Crystal	Symmetry	System	Theory	Remark	Result
beta-gallium oxide	-	Ca$_{Ga}$, charge +1, spin 1, on the Ga site with 6 O at a mean 2.00 Å, about C1 symmetry, nucleus: O with 3 Ga at 1.91 to 2.06 Å, 4.92 Å from the atom with the most spin	PBEsol on HSE06 geometries	-	isotropic hyperfine parameter a for ¹⁷O -22.2 MHz; ¹⁷O dipolar hyperfine coupling T (A∥ = a$_{iso}$ + 2T) -26.7 MHz; C$_{Q}$(¹⁷O) -1.14 MHz; spin-up minus spin-down electron count in the atom's Voronoi cell 0.341 electrons
monoclinic hafnium oxide	-	(Nb$_{Hf}$–Mg$_{Hf}$) defect complex, charge 0, spin 1/2, about C1 symmetry, nucleus: O with 3 Hf at 2.05 to 2.19 Å, 2.63 Å from the atom with the most spin	PBEsol on HSE06 geometries	this charge is never the stable one	isotropic hyperfine parameter a for ¹⁷O -10.4 MHz; ¹⁷O dipolar hyperfine coupling T (A∥ = a$_{iso}$ + 2T) -15.1 MHz; spin-up minus spin-down electron count in the atom's Voronoi cell 0.096 electrons
α-alumina	R$\bar{3}$c, #167	Mn$_{Al}$, charge 0, spin 2, about C1 symmetry, nucleus: O with 3 Al at 1.88 to 2.01 Å and 1 Mn at 1.95 Å, 1.95 Å from the atom with the most spin	PBEsol on HSE06 geometries	-	isotropic hyperfine parameter a for ¹⁷O 0.62 MHz; ¹⁷O dipolar hyperfine coupling T (A∥ = a$_{iso}$ + 2T) 1.57 MHz; C$_{Q}$(¹⁷O) 2.69 MHz; spin-up minus spin-down electron count in the atom's Voronoi cell 0.002 electrons
zircon-type ZrSiO$_{4}$	-	(Y$_{Zr}$–N$_{O}$) defect complex, charge 0, spin 1, about Cs symmetry, nucleus: O with 1 Si at 1.60 Å and 2 Zr at 2.14 to 2.28 Å, 2.7 Å from the atom with the most spin, mean of 2 alike	PBEsol on HSE06 geometries	-	isotropic hyperfine parameter a for ¹⁷O -1.04 MHz; ¹⁷O dipolar hyperfine coupling T (A∥ = a$_{iso}$ + 2T) -3.79 MHz; spin-up minus spin-down electron count in the atom's Voronoi cell 0.045 electrons
periclase (magnesium oxide)	-	(V$_{O}$–Ti$_{Mg}$) defect complex, charge +1, spin 1/2, about C2v symmetry, nucleus: O with 6 Mg at 2.07 to 2.11 Å, 4.67 Å from the atom with the most spin, mean of 2 alike	HSE	-	isotropic hyperfine parameter a for ¹⁷O 2.51 MHz; ¹⁷O dipolar hyperfine coupling T (A∥ = a$_{iso}$ + 2T) 0.22 MHz; C$_{Q}$(¹⁷O) -0.28 MHz; asymmetry parameter η 0.31; spin-up minus spin-down electron count in the atom's Voronoi cell -0.002 electrons; p-orbital spin population in the atom's PAW sphere -0.001 electrons
HfZrO4	Pc	Y on Zr's site next to a vacancy of O, polar orthorhombic phase, Hf and Zr in alternate (001) planes, charge +2, spin 1/2, on the O site with 1 Hf and 2 Zr at a mean 2.11 Å, about C1 symmetry, nucleus: O with 2 Hf at 2.06 to 2.34 Å, 1 Zr at 2.18 Å and 1 O at 2.30 Å, 2.3 Å from the atom with the most spin	HSE	-	isotropic hyperfine parameter a for ¹⁷O -46.5 MHz; ¹⁷O dipolar hyperfine coupling T (A∥ = a$_{iso}$ + 2T) -61.2 MHz; C$_{Q}$(¹⁷O) -6.10 MHz; asymmetry parameter η 0.30; spin-up minus spin-down electron count in the atom's Voronoi cell 0.378 electrons; atomic s spin population ρ$_{s}$ (PAW sphere) 0.008 electrons
monoclinic ZrO2	P21/c	Al on Zr's site next to interstitial H, charge +1, spin 1/2, about C1 symmetry, nucleus: O with 4 Zr at 2.15 to 2.33 Å, 2.54 Å from the atom with the most spin	r2SCAN on HSE06 geometries	a lower, rearranged state exists; in a test radical the isotropic part was over 25% off the all-electron value	isotropic hyperfine parameter a for ¹⁷O -6.74 MHz; ¹⁷O dipolar hyperfine coupling T (A∥ = a$_{iso}$ + 2T) -4.83 MHz
α-quartz silica	-	(Cu$_{i}$–Hf$_{Si}$) defect complex, charge +2, spin 1/2, about C1 symmetry, nucleus: O with 2 Si at 1.62 to 1.65 Å, 2.61 Å from the atom with the most spin	PBEsol on HSE06 geometries	-	isotropic hyperfine parameter a for ¹⁷O -10.9 MHz; ¹⁷O dipolar hyperfine coupling T (A∥ = a$_{iso}$ + 2T) -3.86 MHz; C$_{Q}$(¹⁷O) -4.59 MHz; spin-up minus spin-down electron count in the atom's Voronoi cell 0.021 electrons